According to r2SCAN+U, 2H-CuFeO2 [No. 194] has a D_calc of 5.48 g/cm^3 and a decomposition energy (negative if stable) of 7 meV per atom. When CuFeO2 (delafossite, R-3m) is measured, the density is 5.52 g/cm³ (synthetic).